DFT results

| crystal | space group | case | theory | calculated E_gap [eV] |
|---|---|---|---|---|
| Cd₂Hg₂S₃Se | Pm, monoclinic | - | HSE06 hybrid DFT | 0.92 |
| C14H14N4O4 | P-1 | at 2 GPa | GW (G0W0 from PBE) | 3.95 |